Simulation summary

compound & space group & observed & functional & result \\
\hline
Li3AuBi & P21/m & - & r²SCAN & density 7.70 g/cm³; energy above competing phases 20 meV/atom; cohesive energy 2.62 eV/atom; states at Fermi level 0.21 per eV per atom \\
MgTi5Ga3 & P63/mcm & - & r²SCAN & density 5.38 g/cm³; energy above competing phases 46 meV/atom; cohesive energy 4.14 eV/atom; states at Fermi level 0.74 per eV per atom \\
ordered FeGa0.5Al0.5 & Pmmm & - & r²SCAN & density 6.67 g/cm³; energy above competing phases 57 meV/atom; cohesive energy 4.07 eV/atom; states at Fermi level 0.41 per eV per atom \\
Ti2VO4 & C2221 & - & r2SCAN+U & density 4.44 g/cm³; energy above competing phases 53 meV/atom \\
gupeiite (Fe3Si) & - & density 7.25 g/cm³ (D0_3, from lattice parameters) & r²SCAN & density 7.31 g/cm³; cohesive energy 4.87 eV/atom; states at Fermi level 0.69 per eV per atom \\
cubic perovskite BaMoO3 & Pm-3m & density 7.08 g/cm³ (cubic perovskite, theoretical density) & r²SCAN & density 7.01 g/cm³; energy above competing phases -24 meV/atom; cohesive energy 5.88 eV/atom; states at Fermi level 0.31 per eV per atom \\
TaO & Pm-3m & - & r²SCAN & density 13.16 g/cm³; energy above competing phases 25 meV/atom; cohesive energy 7.52 eV/atom; states at Fermi level 0.27 per eV per atom \\
Sc2Mg & Cmcm & - & r²SCAN & density 2.64 g/cm³; energy above competing phases 6 meV/atom; cohesive energy 3.28 eV/atom; states at Fermi level 0.88 per eV per atom \\
GdV2O4 & I41/amd & - & r²SCAN & density 6.71 g/cm³; energy above competing phases 49 meV/atom; cohesive energy 6.45 eV/atom \\
MgB2O4 & C2/c & - & r²SCAN & density 3.33 g/cm³; energy above competing phases 34 meV/atom; cohesive energy 6.36 eV/atom \\
AuSiP & R3m & - & r²SCAN & density 6.97 g/cm³; energy above competing phases -117 meV/atom; cohesive energy 4.06 eV/atom \\
ScAsTe & Pnma & - & r²SCAN & density 6.09 g/cm³; energy above competing phases 51 meV/atom; cohesive energy 4.15 eV/atom \\